DFT results

With RPBE on r2SCAN geometries, we obtain for vacancy-mediated migration of vanadium in Ni$_2$Al$_3$ (P-3m1) (Al-site substitutional–vacancy pair, vacancy also on the Al site) (remark: not checked against measurements) a solute-vacancy binding energy (positive if they attract) of 0.07 eV.
With r²SCAN, we obtain for vacancy-mediated migration of Si in OsAl (Pm-3m) (starting from Si_Os + V_Os, lowest-energy pair with Si moved to the Al site) (remark: not checked against measurements; the host rearranges differently round the pair and the lone vacancy) a solute-vacancy binding energy (positive if they attract) of 1.10 eV.
With PBEsol on r2SCAN geometries, we obtain for vacancy-mediated migration of Li in V$_2$N (P-31m) (V-site substitutional–vacancy pair, vacancy also on the V site) (remark: not checked against measurements; a structure wasn't relaxed in its final electronic state) a solute-vacancy binding energy (positive if they attract) of 0.47 eV.
With optB86b-vdW on r2SCAN geometries, we obtain for vacancy-mediated migration of Bi in TiN (Fm-3m) (N-site substitutional–vacancy pair, vacancy also on the N site) (remark: not checked against measurements) a solute-vacancy binding energy (positive if they attract) of 0.26 eV.
With PBEsol on r2SCAN geometries, we obtain for Na migration by the vacancy mechanism in RuTi (Pm-3m) (on Ti's site, paired with a vacancy of Ti) (remark: not checked against measurements; may not be converged with the cell's size) a solute-vacancy binding energy (positive if they attract) of -0.50 eV.
With optB86b-vdW on r2SCAN geometries, we obtain for vacancy-mediated migration of Pd in WSi$_2$ (I4/mmm) (W-site substitutional–vacancy pair, vacancy also on the W site) (remark: not checked against measurements; may not be converged with the cell's size) a solute-vacancy binding energy (positive if they attract) of 0.32 eV.
Calculations on Mn migration by the vacancy mechanism in NbC (Fm-3m) (on C's site, paired with a vacancy of C) with RPBE on r2SCAN geometries (remark: not checked against measurements; the ideal crystal is unstable in this method) yield a solute-vacancy binding energy (positive if they attract) of 0.36 eV.
With r²SCAN, we obtain for vacancy-mediated migration of Re in Ta$_2$AlC (P6$_3$/mmc) (Al-site substitutional–vacancy pair, vacancy also on the Al site) (remark: not checked against measurements) a solute-vacancy binding energy (positive if they attract) of 0.06 eV.
With RPBE on r2SCAN geometries, we obtain for vacancy-mediated migration of Mn in TaB$_2$ (P6/mmm) (Ta-site substitutional–vacancy pair, vacancy also on the Ta site) (remark: not checked against measurements) a solute-vacancy binding energy (positive if they attract) of -0.01 eV.
With r²SCAN, we obtain for vacancy-mediated migration of Bi in Ta$_2$C (P-3m1) (Ta-site substitutional–vacancy pair, vacancy also on the Ta site) (remark: not checked against measurements) a solute-vacancy binding energy (positive if they attract) of 2.88 eV.
Calculations on vacancy-mediated migration of Y in Pd$_2$Si (P-62m) (Pd-site substitutional–vacancy pair, vacancy also on the Pd site) with RPBE on r2SCAN geometries (remark: not checked against measurements) yield a solute-vacancy binding energy (positive if they attract) of 0.11 eV.
Calculations on vacancy-mediated migration of Ag in NiSi$_2$ (Fm-3m) (Si-site substitutional–vacancy pair, vacancy also on the Si site) with PBEsol on r2SCAN geometries (remark: not checked against measurements) yield a solute-vacancy binding energy (positive if they attract) of -0.25 eV.
With r²SCAN, we obtain for vacancy-mediated migration of Re in TiSi$_2$ (Cmcm) (substituting for Ti, with an Ti vacancy partner, cell setting a < c < b) (remark: not checked against measurements) a solute-vacancy binding energy (positive if they attract) of 0.37 eV.
Calculations on vacancy-mediated migration of In in Ti$_2$CN (I4$_1$/amd) (ordered compound, not a random alloy, X_Ti–V_Ti pair (X = migrating atom)) with optB86b-vdW on r2SCAN geometries (remark: not checked against measurements) yield a solute-vacancy binding energy (positive if they attract) of 0.14 eV.
Calculations on vacancy-mediated migration of Os in MoC (P-6m2) (C-site substitutional–vacancy pair, vacancy also on the C site) with r²SCAN (remark: not checked against measurements; the host rearranges differently round the pair and the lone vacancy) yield a solute-vacancy binding energy (positive if they attract) of 1.32 eV.
Calculations on Bi migration by the vacancy mechanism in ZrC (Fm-3m) (on Zr's site, paired with a vacancy of Zr) with RPBE on r2SCAN geometries (remark: not checked against measurements) yield a solute-vacancy binding energy (positive if they attract) of 3.24 eV.